DFT results

When an oxygen vacancy in a stack of (001)-oriented monoclinic HfO2 between two TaN(001) electrodes (interface #1, 2.0 Å from the electrode's outermost atomic layer, first shell of 2 Hf and 1 Ta, 7.5×10¹³/cm²) is calculated with LAK (remark: one site in one model; the defect moves or rebonds away from this site; unstable Bader basins), the number of electrons donated to the metal gate by the defect, Bader partitioning is 1.29.
When F_O in the TiN(001)/m-HfO2(010)/TiN(001) stack with 7.5 excess O per nm² (interface #1, 1.6 Å from the electrode's outermost atomic layer, first shell of 1 Hf and 1 Ti, 9.4×10¹³/cm²) is calculated with HSE06 (remark: one site in one model), the number of electrons donated to the metal gate by the defect, Bader partitioning is 0.35 and the Bader effective charge of the F atom (negative = electrons gained) is -0.78 e.
We ran r²SCAN on N at O's lattice site in an m-HfO2(001) stack between Ti3AlC(001) electrodes (interface #1, 1.7 Å from the electrode's outermost atomic layer, first shell of 2 Hf and 1 Ti, 7.5×10¹³/cm²) (remark: one site in one model; the defect moves or rebonds away from this site) and found that its number of electrons donated to the metal gate by the defect, Bader partitioning is -0.85, its shortest bond distance from the N atom, to a neighboring Al is 1.93 Å and its Bader effective charge of the N atom (negative = electrons gained) is -2.01 e.
When an O vacancy in a stack of amorphous HfO2 between W(110) electrodes with 6.2 more O per nm² (1.4 Å from the electrode's outer plane at interface 2, at a site bonded to 1 Hf + 3 W, 8.8×10¹³ per cm²) is calculated with PBEsol (remark: one site in one model), the number of electrons donated to the metal gate by the defect, Bader partitioning is 1.06.
When interstitial Cl in a stack of a-SiO2 between Mo(110) electrodes, O-enriched by 1.8 per nm² (interface #1, 1.9 Å from the electrode's outermost atomic layer, 8.9×10¹³/cm²) is calculated with PBEsol (remark: one site in one model), the number of electrons donated to the metal gate by the defect, Bader partitioning is -0.50 and the Bader effective charge of the Cl atom (negative = electrons gained) is -0.55 e.
When La on Hf's site in a stack of orthorhombic Hf0.5Zr0.5O2 between TiN(111) electrodes with 5.6 more O per nm² (2.8 Å from the electrode's outer plane at interface 1, at a site bonded to 7 O, 6.3×10¹³ per cm²) is calculated with HSE06 (remark: one site in one model; run without spin), the number of electrons donated to the metal gate by the defect, Bader partitioning is -0.42 and the Bader effective charge of the La atom (negative = electrons gained) is 2.04 e.
We ran r²SCAN on substitutional N at the O site in an amorphous Al2O3 stack between TaN(001) electrodes with 4.8 extra O/nm² (interface #1, 2.1 Å from the electrode's outermost atomic layer, first shell of 2 Al and 1 Ta, 8.0×10¹³/cm²) (remark: one site in one model) and found that its number of electrons donated to the metal gate by the defect, Bader partitioning is -0.21, its shortest bond distance from the N atom, to a neighboring Ta is 1.79 Å and its Bader effective charge of the N atom (negative = electrons gained) is -1.70 e.
When interstitial H in a stack of amorphous HfO2 between Pt(111) electrodes (1.9 Å from the electrode's outer plane at interface 1, 9.9×10¹³ per cm²) is calculated with HSE06 (remark: one site in one model; run without spin), the number of electrons donated to the metal gate by the defect, Bader partitioning is 0.47 and the Bader effective charge of the H atom (negative = electrons gained) is 0.57 e.
When interstitial F in a stack of a-SiO2 between W(110) electrodes, O-enriched by 1.8 per nm² (interface #1, 1.6 Å from the electrode's outermost atomic layer, 8.8×10¹³/cm²) is calculated with LAK (remark: one site in one model; unstable Bader basins), the number of electrons donated to the metal gate by the defect, Bader partitioning is -0.68 and the Bader effective charge of the F atom (negative = electrons gained) is -0.76 e.
We ran r²SCAN on an O vacancy in an O-enriched stack of amorphous SiO2 between Ru(0001) electrodes, 1.1 extra O per nm² (in a-SiO2, 3.8 Å from the outermost atomic plane of the electrode at interface 2, coordinated by 2 Si, 10.5×10¹³ cm⁻²) (remark: one site in one model) and found that its number of electrons donated to the metal gate by the defect, Bader partitioning is 0.01 and its shortest Si-Si distance across the vacancy is 2.51 Å.
When interstitial O in a stack of monoclinic ZrO2(010) between TiN(001) electrodes with 5.5 more O per nm² (2.5 Å from the electrode's outer plane at interface 1, 9.2×10¹³ per cm²) is calculated with LAK (remark: one site in one model), the number of electrons donated to the metal gate by the defect, Bader partitioning is -0.92 and the Bader effective charge of the O atom (negative = electrons gained) is -1.15 e.
When Mo on Hf's site in a stack of monoclinic HfO2(010) between Mo(110) electrodes (2.2 Å from the electrode's outer plane at interface 1, at a site bonded to 1 Mo + 5 O, 9.4×10¹³ per cm²) is calculated with HSE06 (remark: one site in one model), the number of electrons donated to the metal gate by the defect, Bader partitioning is -1.06 and the Bader effective charge of the Mo atom (negative = electrons gained) is 0.81 e.
When N on O's site in a stack of amorphous HfO2 and amorphous SiO2 between TiN(001) electrodes with 1.7 more O per nm² (2.0 Å from the electrode's outer plane at interface 1 (with the amorphous HfO2), at a site bonded to 2 Hf + 1 Ti, 8.6×10¹³ per cm²) is calculated with LAK (remark: one site in one model), the number of electrons donated to the metal gate by the defect, Bader partitioning is -0.35 and the Bader effective charge of the N atom (negative = electrons gained) is -1.63 e.
We ran LAK on La_Al in the W(110)/a-Al2O3/W(110) stack with 6.2 excess O per nm² (in a-Al2O3, 9.5 Å from the outermost atomic plane of the electrode at interface 1, coordinated by 5 O, 8.8×10¹³ cm⁻²) (remark: one site in one model; unstable Bader basins) and found that its number of electrons donated to the metal gate by the defect, Bader partitioning is 0.00 and its Bader effective charge of the La atom (negative = electrons gained) is 2.18 e.
When interstitial O in a W(001)/orthorhombic Hf0.5Zr0.5O2/W(001) stack (interface #2, 1.6 Å from the electrode's outermost atomic layer, 7.5×10¹³/cm²) is calculated with r²SCAN (remark: one site in one model), the number of electrons donated to the metal gate by the defect, Bader partitioning is -0.95, the shortest bond distance from the O atom, to a neighboring W is 2.06 Å and the Bader effective charge of the O atom (negative = electrons gained) is -1.32 e.
We ran PBEsol on Si on Hf's site in a stack of amorphous HfO2 between Ru(0001) electrodes (3.0 Å from the electrode's outer plane at interface 1, at a site bonded to 5 O + 3 Ru, 10.5×10¹³ per cm²) (remark: one site in one model; includes another atom's leaving its site) and found that its number of electrons donated to the metal gate by the defect, Bader partitioning is -0.17 and its Bader effective charge of the Si atom (negative = electrons gained) is 3.21 e.
When an oxygen vacancy in a stack of (001)-oriented monoclinic HfO2 between two TaC(001) electrodes (interface #1, 2.1 Å from the electrode's outermost atomic layer, first shell of 2 Hf and 1 Ta, 7.5×10¹³/cm²) is calculated with PBEsol (remark: one site in one model; includes another atom's leaving its site), the number of electrons donated to the metal gate by the defect, Bader partitioning is 0.62.
When V_O defect in a stack of a-ZrO2 sandwiched between Pt(111) electrodes (interface #2, 2.1 Å from the electrode's outermost atomic layer, first shell of 1 Pt and 3 Zr, 9.9×10¹³/cm²) is calculated with r²SCAN (remark: one site in one model), the number of electrons donated to the metal gate by the defect, Bader partitioning is 0.96 and the minimum distance across the vacancy between its Pt and Zr neighbors is 3.07 Å.